Calculated properties

| Formula | System | Method | Remark | Result |
|---|---|---|---|---|
| silanol-terminated SiO2(101) in the α-cristobalite structure, αOH = 4.9 OH/nm² (single silanols only) | reaction O-GaEt2* + H2O + H2O → O-GaEt(OH)* + C2H6 + H2O (co-reactant's ligand exchange; following O-H* + GaEt3 → O-GaEt2* + C2H6; the grafted Ga is bonded to one O and one OH of the surface), in-plane supercell area 1.63 nm² | ωB97M-V//r2SCAN+rVV10 | not checked against measurements | coadsorption energy Eco-ads of both molecules before they react, negative if bound -1.40 eV; reaction energy from separated reactants to separated products -0.57 eV; reaction energy ΔE, separated reactants → separated products, at the most favorable site found -1.09 eV; reaction energy from separated reactants to adsorbed products, before desorption -1.02 eV; E(both gaseous products desorbed) − E(both adsorbed) 0.45 eV |
| Si(111), with one CH3 on each top Si atom | etch step (*Si)3Si(CH3) + H2O(g) + H2O(g) → (*Si)3Si(OH) + CH4(g) + H2O(g) (H2O replacing CH3, with a second H2O as the proton's relay), 1.15 nm² cell | r2SCAN+rVV10 | not checked against measurements | E(slab with both reactants co-adsorbed) − E(slab) − ΣE(isolated molecules) -0.51 eV; reaction energy from separated reactants to separated products -0.94 eV; reaction energy from separated reactants to adsorbed products -1.36 eV; E(both gaseous products desorbed) − E(both adsorbed) 0.43 eV |